crystal & symmetry & theory & a-axis lattice constant [angstrom] & c [angstrom] & ρ [g/cm^3] & mean nearest-neighbour (NN) spacing [angstrom] & average layer-to-layer distance [angstrom] \\
\hline
AgSb$_2$AlSe$_5$ & P3m1 & rev-vdW-DF2 & 3.948 & 15.82 & 6.014 & 2.738 & 15.82 \\